Within rev-vdW-DF2, an ordered monolayer of the carboxylic acid C12H22O2 (R-COOH → RCOO* + ½ H2, R = undec-10-enyl) on unmodified copper (100) (coverage 5.26 molecules nm⁻², 2 per surface cell) (remark: not checked against measurements) is found to have a ΔE_rxn per molecule (vs uncoated surface + gas, negative if favourable) of -1.75 eV, an area-normalized reaction energy with respect to the uncoated substrate and the vapor (negative values favorable) of -9.2 eV/nm² and a substrate work function before coating of 4.81 eV.

An ordered monolayer of the carboxylic acid C9H18O2 (R-COOH → RCOO* + H*, R = octyl, H* on a surface anion) on bare MgO(100) surface (coverage 3.79 molecules nm⁻², 1 per surface cell) was studied in BEEF-vdW on rev-vdW-DF2 geometries (remark: not checked against measurements), where its ΔE_rxn per molecule (vs uncoated surface + gas, negative if favourable) equals -1.69 eV.